r²SCAN+rVV10 predicts that an antiparallel bilayer of SnS2 in AbC AcB stacking (sites lettered from the bottom, anions in capitals) has an interlayer distance between facing atomic planes of 3.064 Å, an interlayer shear phonon frequency with the layers treated as rigid of 18.8 cm^-1 and a layer-breathing phonon frequency with the layers treated as rigid of 32.0 cm^-1.